Simulation summary

Formula & Symmetry & Case & Method & Surface energy [J/m2] \\
\hline
Hf$_{4}$RuZn$_{3}$(110) & P4/mmm, #123 & 9.2 Å slab & DFT (r2SCAN) & 1.94 \\
RhAsP(001) & P2$_{1}$/c, #14 & 8.2 Å slab & DFT (r2SCAN) & 1.25 \\